First-principles data

According to DD-PBE0 on HSE06 geometries, an osmium interstitial defect in Si (charge 0, spin 1, about Td symmetry, nucleus: Si with 4 Si at 2.32 to 2.39 Å and 1 Os at 2.45 Å, 2.45 Å from the atom with the most spin, mean of 4 alike) has a net spin on the atom (in its Voronoi cell) of 0.147 electrons.

According to r2SCAN on HSE06 geometries, an arsenic-on-silicon substitution neighboring a nitrogen interstitial defect in 4H-SiC (4H polytype, charge +1, spin 1/2, on the quasi-cubic site of Si, about C1 symmetry, nucleus: C with 3 Si at 1.87 to 1.92 Å and 1 As at 1.89 Å, 2.84 Å from the atom with the most spin) has a net spin on the atom (in its Voronoi cell) of 0.027 electrons.

At the PBEsol on HSE06 geometries level, Mg on Si's site next to interstitial H in beta-Si3N4 (space group P63/m) (charge 0, spin 1/2, about Cs symmetry, nucleus: Si with 4 N at 1.74 Å, 3.3 Å from the atom with the most spin, mean of 2 alike) shows a net spin on the atom (in its Voronoi cell) of 0.001 electrons.

According to PBEsol on HSE06 geometries, N on O's site next to a vacancy of O in monoclinic HfO2 (space group P21/c) (charge 0, spin 1/2, on the O site with 4 Hf at a mean 2.20 Å and the O site with 3 Hf at a mean 2.08 Å, about C1 symmetry, nucleus: Hf with 6 O at 2.03 to 2.23 Å, with the most spin) has a net spin on the atom (in its Voronoi cell) of 0.271 electrons.

According to HSE06 hybrid DFT, a fluorine-on-oxygen substitution neighboring a missing silicon atom in quartz (SiO<sub>2</sub>) (space group P3<sub>2</sub>21) (charge -2, spin 1/2, about C1 symmetry, nucleus: Si with 4 O at 1.61 to 1.62 Å, 4.23 Å from the atom with the most spin) (remark: HSE06, which gave the structure, may spread the hole too far) has a net spin on the atom (in its Voronoi cell) of 0.001 electrons and a net p spin on the atom (in its PAW sphere) of 0.001 electrons.

According to DD-PBE0 on HSE06 geometries, a vacancy of Ga next to a vacancy of P in zinc-blende GaP (space group F-43m) (charge -3, spin 1/2, about Cs symmetry, nucleus: P with 4 Ga at 2.35 to 2.41 Å, 2.41 Å from the atom with the most spin) has a net spin on the atom (in its Voronoi cell) of 0.059 electrons.

At the PBEsol on HSE06 geometries level, an aluminum-on-tin substitution neighboring a missing oxygen atom in cassiterite (SnO<sub>2</sub>) (charge +2, spin 1/2, about Cs symmetry, nucleus: Sn with 6 O at 2.04 to 2.10 Å, 4.91 Å from the atom with the most spin, mean of 2 alike) shows a net spin on the atom (in its Voronoi cell) of -0.001 electrons.